Computed values

With LC-ωPBE-D3(BJ)/SMD//B3LYP-D4, we obtain for the aqueous cleavage of the Si-P bond of SiF3-PH2 (a cluster model of phosphorus-doped silicon) by water (3 further explicit waters, in pure water, associative path) (remark: this method missed its lab check) a G_rel of the product complex (25 °C, reference: infinitely separated reactants) of -56.7 kJ/mol.
Calculations on vacancy-mediated migration of copper in Ni3Si (#221) (occupying the Ni lattice site, associated with a missing Ni atom) with DFT-r2SCAN (remark: this method missed its lab check; an upper bound) yield an extrinsic diffusion activation energy (fixed vacancy concentration) of 1.06 eV.
With r²SCAN + transition-state theory, we obtain for interstitial H in amorphous In-Ti-O with an In/Ti atomic ratio of 5/1 (155-atom cell, configuration 3) (remark: a learned potential made the glass; the activation energy is too high, to judge by measurements on In-Ga-Zn oxides) an activation energy of diffusion for the defect in the +1 charge state, 100–400 °C of 1.18 eV and a log10 of the pre-exponential factor of the diffusion coefficient in cm²/s, q = +1, from 100 to 400 °C of -2.2.
With r²SCAN ΔSCF on r²SCAN+rVV10 geometries, we obtain for a B atom (in BCl2; bonded to 2 Cl, and to O of the surface) of reacted BCl3 (split into BCl2 (on O) and CH3Cl (with CH3 from the slab, with no bond to the surface)) on α-cristobalite SiO2(101) surface with 4.9 OCH3 groups per nm² (areal coverage of 0.61 per square nanometer) (remark: not checked against measurements; other products may be lower) a B 1s core-level shift with respect to B bound to 3 Cl atoms in gaseous BCl3 of -1.84 eV, an initial-state B 1s chemical shift referenced to B bonded to 3 Cl atoms in the free BCl3 molecule of -1.23 eV and an electronic relaxation part of the boron 1s XPS shift, referenced to B attached to 3 Cl in BCl3 vapour of -0.61 eV.
Calculations on an ordered monolayer of the phosphonic acid C12H24F3O3P (R-PO(OH)2 → RPO3H* + ½ H2, R = 12,12,12-trifluorododecyl) on pristine (111) facet of Al (1-molecule cell, 4.84 molecules/nm²) with r²SCAN+rVV10 on rev-vdW-DF2 geometries (remark: not checked against measurements) yield a Φ_bare of 4.21 eV.
With HSE06-D3(BJ)//r²SCAN+rVV10, we obtain for the reaction Cd* + 2 F* + 2 SiI4(g) → Cd vacancy + CdI2(g) + 2 SiFI3(g) at a top Cd atom (originally bonded to 7 F) on CdF2 (111) surface (cell area 1.50 nm²) (remark: r2SCAN+rVV10 missed its lab check on which materials etch) an overall ΔE per removed atom of 0.70 eV.
Calculations on a freestanding ZrO2 membrane with (101) faces and 6 cation layers, derived from the tetragonal P42/nmc polymorph (hkl for a 3.6 × 3.6 × 5.2 Å cell, adsorbate-free, 2 Zr → In substitution + 1 O vacancy per 45 Å² cell, In in cation layer 1 from the surface) with r²SCAN on r²SCAN+rVV10 geometries (remark: the same calculation in r2SCAN+rVV10 missed its lab check; the doped film is only metastable with the dopants in the middle; includes a rearrangement of a face with the dopants in the middle) yield an In segregation energy relative to the film center, negative when favorable of -0.568 eV per In.
With RPBE//rev-vdW-DF2, we obtain for Ni(CH2CHCH2)Cp adsorbed on Al/Ni-terminated NiAl(110) precovered with 2.1 CH3CH(CH2)CH3 per nm² (0.94 nm² cell) (remark: the same calculation in rev-vdW-DF2 missed its lab check on clean surfaces) a formation energy w.r.t. Ni(CH2CHCH2)(C5H5)(g) of 0.66 eV and a change in adsorbate binding energy from the clean surface (positive = weakened, negative = strengthened) of 0.48 eV.
With ωB97M-V/SMD//B3LYP-D4, we obtain for wet cleavage of the Si-O bond of Si(CH2CH2CF3)(OH)2-OSiH3 by water, no added acid or base (cluster model of a low-k film or silane monolayer) (associative pathway in pure water, 3 extra explicit H2O) (remark: this method missed its lab check) a free energy of activation ΔG_act (25 °C, max. rise from reactants or any prior minimum) of 103.9 kJ/mol and a decadic logarithm of the Eyring–Polanyi rate per bond in s⁻¹ at 25 °C in neat water of -5.4.
Calculations on the reaction SiH2Cl* + H* → SiH2* + HCl(g) (elimination from an adsorbed fragment; the group's Cl leaves with the other site's H) at two neighbouring atoms of a step's edge (Si-SiH2Cl and Si-H) on otherwise H-saturated Si(001)(2×1) containing SB steps without rebonding (surface supercell of 4.73 nm²) with rev-vdW-DF2//r²SCAN+rVV10 (remark: not checked against measurements; a lower path may exist; the path ends above the lowest product, and the step's own rise may be far lower; the path's product lies well above the lowest) yield an overall reaction barrier, maximum energy rise from any state to a subsequent state, including product desorption of 3.01 eV.
Calculations on the reaction Zr(tfac)3* + F* → Zr vacancy + ZrF(tfac)3(g) (tfac = trifluoroacetylacetonate) at a top Zr atom (originally bonded to 6 F; already out on the surface, 6.4 Å from its lattice site) on fluorinated monoclinic ZrO2(-111), with 18.0 F per nm² (in a rebuilt form of the surface, 1.33 nm² cell) with ωB97M-V//r²SCAN+rVV10 (remark: not checked against measurements; crowded by its periodic images; includes a rearrangement of the surface; the surface has many rebuilt forms, and lower ones may exist; the surface is metastable, as it has a lower form) yield an energy change on desorption of the etch product of 3.68 eV.
With r²SCAN ΔSCF on r²SCAN+rVV10 geometries, we obtain for an O atom (in C4CrO4; bonded to C; one of 3 alike) of reacted Cr(CO)6 (split into C4CrO4 (on Ir), CO2 (with O from the slab, with no bond to the surface) and CO (on Ir)) on 0.25 ML O(fcc)/Ir(111)-(2×2) (areal coverage of 0.98 per square nanometer) (remark: its lab check passed, but had no case like this; other products may be lower) an O 1s binding energy (referenced to the Fermi level, calibrated to one measured line) of 532.05 eV.
With DFT-r2SCAN, we obtain for oxygen replacing arsenic complexed with oxygen replacing arsenic in zincblende AlAs (charge +2, C2v symmetry, local vibrational mode: the 4th highest of 10 found about its light atoms, shared by the defect's O and O) (remark: further local modes may be missing) a fraction of the mode's kinetic energy on one of the two O atoms of the defect of 0.37, an E_kin(atom)/E_kin(mode) for the other of the two O atoms in the defect of 0.37, a fraction of the mode's kinetic energy on an Al atom 1.94 Å from the defect's O (largest fraction among 4 such atoms) of 0.04, a mode kinetic energy fraction on Al at 1.94 Å from the defect O atom (2nd highest value among 4 such neighbors) of 0.04, a fractional contribution to the mode's kinetic energy from the 3rd largest contributor of 4 aluminum atoms 1.94 Å from the defect's oxygen of 0.04 and a mode kinetic energy fraction on the 4th largest contributor of the 4 Al neighbours 1.94 Å from the defect's O of 0.04.
With PBE0-D3(BJ)/SMD//B3LYP-D4, we obtain for H3O⁺-assisted cleavage of the Ge–Si bond by HF in water for the Ge(OH)3-SiH3 cluster model of SiGe (with 3 extra water molecules treated explicitly, 1 mol L⁻¹ preassembled etchant, via an associative pathway) (remark: this method missed its lab check) a Gibbs free energy of the reactant complex relative to the separated reactants at 25 °C of 7.5 kJ/mol, a free energy of TS1 with respect to the isolated reactants at 25 °C (Ge–F formation with 2 H transfers) of 37.1 kJ/mol, a Gibbs free energy change for forming the intermediate adduct from the separated reactants at 25 °C of 15.1 kJ/mol, a Gibbs free energy of TS2 (Ge–Si bond cleavage with 3 H transfers) relative to the separated reactants at 25 °C of 188.3 kJ/mol and a G_rel of the product complex (25 °C, reference: infinitely separated reactants) of 12.1 kJ/mol.
Calculations on the reaction O-H* + O-SnMe3* → (O)2SnMe2* + CH4 (later ligand exchange; following O-H* + SnMe4 → O-SnMe3* + CH4; the grafted Sn is bonded to one O of the surface) on hydroxylated rutile-SnO2(110) carrying 4.7 terminal OH nm⁻² and 4.7 bridging OH nm⁻² (surface supercell of 1.29 nm²) with RPBE//r²SCAN+rVV10 (remark: not checked against measurements; sensitive to the slab's thickness) yield a reaction energy to the separated products of -0.54 eV, a ΔEr to the adsorbed product state, prior to desorption of -0.48 eV and an E_des of the gaseous product of -0.06 eV.
With DD-r²SCAN, we obtain for niobium replacing hafnium complexed with calcium replacing hafnium in m-HfO2 (most favourable atomic arrangement for each defect charge) (remark: not checked against measurements) a (-/2-) CTL above the VBM of 4.68 eV, a pressure coefficient of the (-1/-2) transition level relative to the valence band maximum of 24 meV/GPa and a pressure coefficient of EC − ε(-1/-2) of -17 meV/GPa.
Calculations on a Ga atom (bonded to 5 O; 2.64 Å from the defect) at an O vacancy holding two H (charge +2; as one H on metal and a hydroxyl; the missing O was bonded to 2 In and 2 Ga; nearest metals Ga at 1.9 Å, Ga at 2.4 Å, In at 2.5 Å, In at 3.0 Å and In at 3.4 Å) in amorphous mixed oxide of indium, gallium and zinc in the atomic proportions 2:3:1 with LAK on r²SCAN geometries (remark: such values missed their lab check; a learned potential made the glass) yield a ⁷¹Ga quadrupole coupling constant (C_Q) of 17.4 MHz.
Calculations on the reaction OH* + N2H4 → NHNH2* + H2O (surface group's replacement) on OH-terminated β-Ga2O3(010) with 5.8 terminal OH/nm² plus 5.8 bridging OH/nm² (surface supercell of 1.37 nm²) with r²SCAN+rVV10 (remark: not checked against measurements) yield a precursor-state adsorption energy before reaction (negative = bound) of -1.56 eV, an E(separated products) − E(separated reactants) of 0.64 eV, a reaction energy for the lowest-energy site found, between separated reactants and separated products of 0.12 eV, a product-complex energy relative to the separated reactants (products adsorbed, not yet desorbed) of -0.42 eV and an E_des of the gaseous product of 1.06 eV.
With HSE06 on r²SCAN geometries, we obtain for an O atom (bonded to 2 In and 1 Zn; 3.29 Å from the defect) at an O vacancy holding two H (charge 0; as two H on metals; the missing O was bonded to 2 In and 1 Zn; nearest metals Zn at 2.0 Å, In at 2.1 Å, Zn at 2.9 Å, In at 3.1 Å and Zn at 3.4 Å) in amorphous mixed oxide of indium, gallium and zinc in the atomic proportions 2:1:2 (remark: such values missed their lab check; a learned potential made the glass; includes a lasting rearrangement of the glass; the sign means little, as η is near 1) a C_Q (e²qQ/h) of ¹⁷O of -3.47 MHz.
Calculations on a bilayer of H-WSeTe (Se-W-Te from the bottom) in AbA BcB stacking (stacking sequence read from the bottom up, capital letters denote anions) with rev-vdW-DF2 with spin-orbit coupling (remark: not checked against measurements) yield a VBM energy at K with the top-side vacuum level set to zero of -4.079 eV, a layer-resolved VBM weight (layer 1, numbered bottom to top) of 100 %, a layer-resolved VBM weight (layer 2, numbered bottom to top) of 0.00 %, an E_CBM(0.58 Γ→K) − E_vac (top side) of -3.483 eV, a share of the CBM partial charge density in layer 1 from the bottom of 11 % and a share of the CBM partial charge density in layer 2 from the bottom of 89 %.
With ωB97M-V//ωB97X-D3(BJ), we obtain for the protolysis reaction GaF3(g) + (CH3)2NNH2(g) → Ga(CH3N(CH3)NH)F2(g) + HF(g) a ΔH of reaction at 298 K of 25.3 kJ/mol, a free enthalpy of reaction ΔrG at 100 °C and 1 bar of 32.9 kJ/mol, a free enthalpy of reaction ΔrG at 200 °C and 1 bar of 35.6 kJ/mol, a free enthalpy of reaction ΔrG at 300 °C and 1 bar of 38.2 kJ/mol and a free enthalpy of reaction ΔrG at 400 °C and 1 bar of 40.8 kJ/mol.
Calculations on an O atom (bonded to 2 In and 2 Ga; 3.16 Å from the defect) at an O vacancy (charge 0; the missing O was bonded to 3 Ga; nearest metals Ga at 1.4 Å, Ga at 1.6 Å, Ga at 2.3 Å, In at 3.2 Å and In at 3.7 Å) in amorphous In-Ga oxide (In:Ga = 1:2) with DFT-r2SCAN (remark: such values missed their lab check; a learned potential made the glass; includes a lasting rearrangement of the glass) yield a C_Q (e²qQ/h) of ¹⁷O of 3.30 MHz and a η (EFG) of 0.52.
Calculations on a bilayer of WSiGeN4 (N-Si-N-W-N-Ge-N from the bottom) on WSi2N4 in AbBcBbA AbBcBbA stacking (stacking listed bottom to top, anions in uppercase, layers strained to a common in-plane lattice constant) with r²SCAN+rVV10 (remark: not checked against measurements) yield an E_rel vs. AbBcBbA BcCaCcB stacking of 67.52 meV per unit cell, a perpendicular distance between facing atomic planes of neighbouring layers of 3.496 Å and a potential step (top vacuum minus bottom vacuum) of -554.3 mV.
Calculations on an O atom (bonded to 4 In; 2.74 Å from the defect) at interstitial H (charge -1; as H on metal; nearest metals In at 1.8 Å, In at 2.0 Å, In at 3.1 Å, In at 3.2 Å and In at 3.2 Å) in amorphous In2O3 with HSE06 on r²SCAN geometries (remark: such values missed their lab check; a learned potential made the glass; usually not the lowest form at this charge) yield a C_Q (e²qQ/h) of ¹⁷O of 3.03 MHz.